Simulation summary

1. HfRuN$_{2}$ (Pmma): DFT-LDA (remark: doubtful: it includes the strain energy of another functional's geometry) E$_{f}$ -0.92 eV per atom
2. B$_{2}$AsSb (R3m): r2SCAN meta-GGA E$_{f}$ 0.18 eV per atom
3. LiN3 (I4/mcm): DFT-LDA (remark: doubtful: it includes the strain energy of another functional's geometry) E$_{f}$ -0.32 eV per atom; vs observed: LiN3 (C2/m): formation enthalpy = 10.8 kJ/mol (298 K)
4. HfMoSi$_{4}$C$_{6}$ (Pmm2): MACE-MPA-0 (machine-learned potential) E$_{f}$ -0.10 eV per atom
5. CdHg$_{4}$STe$_{4}$ (Imm2): SOGGA11 E$_{f}$ -0.31 eV per atom
6. Zn2Cd3SSe4 (Imm2): DFT (PBEsol) E$_{f}$ -0.62 eV per atom
7. Mg2Pb4Se5Te (P3m1): HSE06 hybrid DFT E$_{f}$ -0.69 eV per atom
8. VMoF$_{6}$ (R$\bar{3}$): DFT (PBEsol) E$_{f}$ -2.51 eV per atom